Computed values

[r2SCAN] monoclinic PbCd3Te4 [Cm, monoclinic]: hole effective mass mh* harmonically averaged over directions = 0.575 m_0
[PET-OMAD-S (machine-learned potential)] monoclinic Rh4IrPtCu6 [Cm, monoclinic]: V/N = 13 Å^3/atom
[HSE06] ScNbO4 [Cmc21], +0.8% biaxial strain in the (001) plane: a-axis length = 3.705 angstrom, unit-cell edge length b = 16.01 angstrom, c = 5.176 angstrom, volumetric mass density = 4.368 g/cm3, mean NN distance = 1.927 angstrom, first-shell O bond distance (max.) = 2.272 angstrom
[PBEsol] tetragonal ordered Mg0.5Zn0.5O [P-4m2, tetragonal]: V/N = 12 Å^3/atom
[r2SCAN] Cd3SeTe2 [Pmm2]: formation enthalpy = -0.6 eV/atom
[PBEsol] tetragonal Pd5Zn2Cu [I4/mmm, tetragonal] (remark: without LO-TO splitting): maximum zone-center phonon frequency (no LO-TO splitting) = 257 cm-1
[PET-OMat-S (machine-learned potential)] tetragonal CaRu2GeAs [I4mm, tetragonal], +0.5% equibiaxial strain in (100) (remark: without LO-TO splitting): maximum zone-center phonon frequency (no LO-TO splitting) = 275 cm-1
[PBEsol] orthorhombic LiAlH2 [Cmcm, orthorhombic]: formation enthalpy = -0.1 eV/atom